wurtzite GaN (0001) slab model (space group P63mc, 7 cation layers, no substrate), 2×2 cell, 3 pairs of OH⁻ (+ face) and H⁺ (− face), 1 Ga → Y per 35 Å² cell, dopants mid-film in the middle layers by LDA on r2SCAN+rVV10 geometries (remark: not checked against measurements) → solution energy (taking up rock-salt YN and giving off wurtzite GaN) 1.862 eV per Y
vacuum-separated HfO$_{2}$ (111) slab containing 6 cation layers and constructed from the monoclinic structure (space group P21/c), clean surfaces, 2 Y substituting for Hf and 1 O vacancy per 49 Å² cell, dopants in the surface cation layer by one-shot HSE06 on r2SCAN+rVV10 orbitals and geometries (remark: not checked against measurements) → solution energy E$_{sol}$ with respect to C-type Y$_{2}$O$_{3}$ and monoclinic HfO$_{2}$ -0.276 eV per Y
freestanding anatase (I41/amd) TiO$_{2}$ (101) slab with 6 cation layers, 2×1 cell, bare, 2 Y_Ti + 1 V_O per 39 Å² cell, dopants in the second cation layer by one-shot HSE06 on r2SCAN+rVV10 orbitals and geometries (remark: not checked against measurements) → solution energy (taking up bixbyite Y2O3 and giving off rutile TiO2) 0.909 eV per Y